melt-quenched amorphous InGaZnO4 (quench rate 270 K/ps), In atom (bonded to 5 O; 3.46 Å from the defect) at interstitial H (charge +1; as a hydroxyl; nearest metals Zn at 2.6 Å, Zn at 2.6 Å, Zn at 2.7 Å, In at 2.9 Å and Ga at 3.1 Å) by r²SCAN (remark: such values missed their lab check, which had only other elements; a learned potential made the glass) → ¹¹⁵In NMR quadrupolar coupling parameter C_Q 239 MHz, electric field gradient asymmetry parameter 0.86